Computed values

According to r²SCAN+rVV10, the band of the bend of CH bonded to two C and Hf (the 6th highest in wavenumber of 6 such; 3 modes per cell) at the reacting site after the step O-H* + (O)2Hf(C5H5)(NMe2)* → (O)3Hf(C5H5)* + HNMe2 (earlier: HfCp(NMe2)3 binds at O-H and loses NMe2 as HNMe2, then the grafted group loses NMe2 as HNMe2 to another O-H) on a-SiO2 with 4.1 surface OH sites per nm² (lateral cell size 1.5 nm²) (remark: not checked against measurements; one small patch, and a learned potential made the glass; the product may have lower forms) has an infrared intensity per cell for polarization perpendicular to the surface of 120 km/mol.